Simulation summary

Q: What does r2SCAN+rVV10 give for the etch step (*O)3Si(OSi(CH3)3) + H2O(g) → (*O)3Si(OH) + Si(CH3)3(OH)(g) (H2O replacing OSi(CH3)3) on amorphous SiO2 with 2.1 OSiMe3 and 2.1 OH per nm² (at the Si that starts bonded to O at 1.59, O at 1.61, O at 1.65 and O at 1.65 Å, whose 1.59 Å bond breaks, 1.45 nm² cell) (remark: one patch of a glass that a learned potential made; one site of one small amorphous model)?
A: The Si-O distance at the transition state (a bond that the reaction forms) is 1.81 Å, the O-H distance at the transition state (a bond that the reaction forms) is 1.27 Å, the scissile O–H bond length in the transition structure is 1.16 Å, the scissile Si–O bond length in the transition structure is 1.83 Å and the lower bound on the imaginary frequency of the transition state is 868 cm⁻¹.